Simulation summary

Formula & Symmetry & Case & Method & Remark & Result & observed \\
\hline
ZrIn2Al & I4/mmm, tetragonal & (100) slab, d_slab = 10.3 Å & WC & - & calculated VBM–CBM gap 0.0 eV & - \\
Ca3TaNb3N8 & R-3m, rhombohedral & - & DFT-HSE06 & - & heat of formation -1.2 eV per atom & - \\
TaNb2WS8 & Pmm2 & P substituting for S (next to 1 Nb and 2 Ta), 1 in 16 & SevenNet-0 (machine-learned potential) & doubtful: it includes the strain energy of another functional's geometry & energy of substitution 0.8 eV & - \\
Sc4BiSe3 & Pmmm, orthorhombic & neutral point defect Se_i, 32 atoms per supercell & DFT-r2SCAN & - & N(E) within ~0.4 eV of EF 0.509 states/eV per atom & - \\
Hf3PtSe8 & C2/m, monoclinic & - & r2SCAN+D3(BJ) & - & atomic volume 25 Å^3/atom & - \\
chalcopyrite CuAlSe2 & - & point defect Ni_Al, 1 out of 10 & DD-RSH-CAM & doubtful: the moment doesn't fit the electron count, so bands are partly filled on this k-mesh & calculated width of the largest electronic gap close to EF 2.191 eV; calculated energy of the lowest unoccupied state relative to the highest occupied state 0.000 eV; cell spin magnetic moment 2.75 μ_B; maximum spin magnetic moment on a single atom 1.781 μ_B & undoped CuAlSe2 (I-42d): band gap = 2.6 eV \\
Ti6RuAlC4 & P-6m2, hexagonal & point defect Si_Al, 1 out of 4 & optB88-vdW & - & N(E) within ~0.4 eV of EF 0.387 states/eV per atom & - \\
In2Ga4Te3S3 & Cm & sheet, 1 layer & vdW-DF-cx & - & calculated VBM–CBM gap 1.5 eV & - \\
Ir2Rh & Immm, orthorhombic & (001) slab, d_slab = 16.2 Å & v2-sregTM & - & vacuum work function 4.9 eV & - \\
Ni2CuAl3 & P2_1/m, monoclinic & neutral point defect O_i, 24 atoms per supercell & DFT-HSE06 & - & N(E) within ~0.4 eV of EF 0.214 states/eV per atom & - \\
Al5NAs3Sb & Cm, monoclinic & point defect Te_As (site 1 of 3), 1 out of 18 & DFT-PBEsol & - & energy of substitution 0.5 eV & - \\
kesterite-type Cu2ZnGeTe4 & - & point defect Br_Te, 1 out of 16 & r2SCAN+SOC & doubtful: it includes the strain energy of another functional's geometry & energy of substitution 0.0 eV & - \\
Fe7Ni3 & C2/m, monoclinic & (100) slab, d_slab = 6.3 Å & DFT-PBEsol & doubtful & spin polarisation of the electronic states near the Fermi level -54.81 % & - \\
VSi2 & P3_212, trigonal & - & DFT-r2SCAN & - & N(E) within ~0.4 eV of EF 0.441 states/eV per atom & - \\
Ba3NbFe2O9 & P-3m1, trigonal & point defect Rh_Fe, 1 out of 4 & WC & doubtful: it includes the strain energy of another functional's geometry & energy of substitution 1.4 eV & - \\
Y2RuCo & - & (110)-oriented slab, approximately 7 Å thick, with Pt on the outermost Co sites & DFT-HSE06 & - & magnetic moment 0.2 Bohr magnetons per atom & - \\
CaNi5 & P6/mmm, hexagonal & - & DFT-r2SCAN & - & N(E) within ~0.4 eV of EF 1.035 states/eV per atom; spin polarisation of the electronic states near the Fermi level -65.46 %; maximum spin magnetic moment on a single atom 0.607 μ_B & - \\
CdHgZnTe3 & P3m1, trigonal & (11-20) slab, d_slab = 9.0 Å & DFT (LDA) & - & CBM depth below vacuum 4.1 eV & - \\
CdGa4Bi4S & Cm, monoclinic & neutral point defect V_Bi (site 3 of 4), 30-atom cell, chemical potentials of the pure elements & PET-OMat-S (machine-learned potential) & - & E_f 1.5 eV & - \\
Hf4SnAsN2 & P-6m2 & Zr substituting for Hf (site 2 of 2), 1 in 16 & DFT-r2SCAN & doubtful & N(E) within ~0.4 eV of EF 0.361 states/eV per atom & - \\
tetragonal YNbO4 & I41/a & Mn substituting for Nb, 1 in 10 & DFT-HSE06 & - & lattice parameter a 5.170 angstrom; unit-cell edge length c 11.01 angstrom; average distance from the impurity site to the 4 nearest atoms 1.693 angstrom; volume change per atom -0.399 % & - \\
B-Ta2O5 & C2/c & - & DFT-PBEsol & - & calculated width of the largest electronic gap close to EF 3.160 eV; calculated energy of the lowest unoccupied state relative to the highest occupied state 3.160 eV & Ta2O5 (phase not stated): band gap = 4.0 eV (approximate) \\
NaLiO2 & P63/mmc & (11-20) surface, 8.2 Å film & WC & - & CBM depth below vacuum 1.8 eV & - \\
Sr2SbSnAs & P-1, triclinic & point defect Si_As, 1 out of 6 & r2SCAN+D3(BJ)-ATM & - & cell spin magnetic moment 1 μ_B; maximum spin magnetic moment on a single atom 0.208 μ_B & - \\
TaCoTe5 & Cmcm, orthorhombic & - & rVV10 & - & lowest optical phonon frequency at Γ (imaginary shown as negative) 30.82 cm⁻¹ & - \\
Y2NiGe3 & P6/mmm, hexagonal & point defect Fe_Ni, 1 out of 4 & DFT-r2SCAN & - & N(E) within ~0.4 eV of EF 0.381 states/eV per atom; spin polarisation of the electronic states near the Fermi level -10.47 %; maximum spin magnetic moment on a single atom 2.191 μ_B & - \\
CdAt2 & P-3m1, trigonal & ultrathin sheet, 3 ML & DFT (LDA) & - & calculated Eg^dir 1.401 eV & - \\
Mg3ZnAg2F10 & Cm, monoclinic & - & DFT-HSE06 & - & heat of formation -2.8 eV per atom & - \\
Mn2IrRhCo2Al2 & P-4m2 & neutral Co-on-Al antisite, 32-atom cell, from the pure elements & PET-OMat-S (machine-learned potential) & - & E_f 2.4 eV & - \\
TaAuAl & P4/nmm, tetragonal & (100) slab, d_slab = 8.5 Å & r2SCAN+SOC & - & surface formation energy 2.0 J/m2 & - \\
GaAl2N3 & P4/nmm, tetragonal & point defect O_N (next to 5 Al and 1 Ga), 1 out of 24 & SOGGA & - & calculated energy of the lowest unoccupied state relative to the highest occupied state 0.000 eV & - \\
Rb2PtBr2I4 & I4/mmm, tetragonal & neutral point defect Br_i, 36-atom cell, chemical potentials of the pure elements & DFT-PBEsol & doubtful & E_f 0.4 eV & - \\